Calculated properties

We ran DFT-PBEsol on Cd<sub>2</sub>MgZn<sub>3</sub>O<sub>6</sub> (space group Cm) and found that its formation energy is -1.52 eV/atom. When MnRh<sub>3</sub>Ga<sub>2</sub> (space group P-3m1) is calculated with DFT-PBEsol, the lowest zone-center optical phonon frequency (negative if imaginary) is 135.4 1/cm. When CaCdOS (space group Pmm2) is calculated with MVS (remark: doubtful), the reciprocal of the direction-averaged inverse hole effective mass is 0.783 m_0. We ran r²SCAN+D3(BJ) on Bi<sub>4</sub>SeS<sub>3</sub>Cl<sub>4</sub> (space group Pm) and found that its atomic volume is 26.4 Å³/atom. We ran r²SCAN+D3(BJ)-ATM on a sheet of Zr<sub>3</sub>TaS<sub>8</sub> (space group R-3m) (2 ML) and found that its electronic DOS in a window of about ±0.2 eV centered on the Fermi energy is 0.363 states/eV per atom. We ran DFT (LDA) on the (0 0 1) face of ZrCrB (space group P4/nmm) (d<sub>slab</sub> = 13.4 Å) and found that its surface formation energy is 2.04 J/m². When the (1 0 0) face of KNa<sub>2</sub>CrO<sub>4</sub> (space group I-42m) (d<sub>slab</sub> = 11.5 Å) is calculated with DFT-r2SCAN, the maximum local spin moment is 0.845 Bohr magnetons. We ran OFR2 on FeCo2Si2 (space group Pmma) and found that its calculated bandgap energy is 0.00 eV. When a neutral As-on-Se antisite in a sheet of AsSeCl (36-atom cell) is calculated with TASK, the workfunction is 5.94 eV. When the (1 1 0) face of MnCu<sub>3</sub>Al<sub>4</sub> (space group P4/mmm) (d<sub>slab</sub> = 4.1 Å) is calculated with DFT-r2SCAN, the electronic DOS in a window of about ±0.2 eV centered on the Fermi energy is 0.376 states/eV per atom and the maximum local spin moment is 4.090 Bohr magnetons. We ran MACE-MPA-0 (machine-learned potential) on HfZrIrW3 (space group R3m) and found that its formation energy is -0.33 eV/atom. We ran SevenNet-l3i5 (machine-learned potential) on GdLuNi4Al10 (space group C2/m) and found that its G<sub>H</sub> is 35.13 GPa, its aggregate Young's modulus Y (VRH) is 94.14 GPa, its ω<sub>max</sub>(Γ) of the simulation cell is 460.1 1/cm, its ΔE<sub>mix</sub> vs. Immm LuNi<sub>2</sub>Al<sub>5</sub> and Immm GdNi<sub>2</sub>Al<sub>5</sub> is 1.452 meV atom⁻¹, its ν<sub>H</sub> is 0.340 and its polycrystalline longitudinal sound velocity is 5.207 km/s.